DFT results

hydrogen-passivated silicon (001) 2×1 surface having SB steps with rebonded edge atoms, reaction Si3H8(g) + H* → SiH3* + Si2H6(g) (exchange with a surface group; the molecule's Si atom gives one of its own H atoms to the leaving group, and takes the surface's) at a surface Si atom that is rebonded to a step, slab model with a 4.73 nm² lateral cell by HSE06-D3(BJ)//r²SCAN+rVV10 (remark: not checked against measurements; a lower path may exist) -> E_a from the adsorbed state 1.92 eV, transition-state energy relative to the separated reactants 1.26 eV, barrier for the back reaction of the adsorbed products 2.03 eV, energetic span of the reaction path, desorption included (largest rise from any state to a later one) 1.92 eV
amorphous HfO2 film surface with an areal OH density of 6.7/nm², reaction O-H* + MoF6 → O-MoF5* + HF (with that O pulled off the surface), 1.19 nm² of surface per supercell by optB88-vdW//r²SCAN+rVV10 (remark: r2SCAN+rVV10 missed its lab check on barriers; a higher saddle may lie on the way; a lower path may exist; includes a rearrangement of the surface; one patch of a glass that a learned potential made; other bonds change too) -> activation barrier relative to the adsorbed state 0.98 eV